Calculated properties

formula  space group  method  remark  mixing energy relative to SrPdMnGe2 and SrPdMnSi2 in the I-4m2 structure [meV per atom]
Sr2Pd2Mn2Si3Ge  C2  optB86b-vdW  doubtful: it includes the strain energy of another functional's geometry  0.444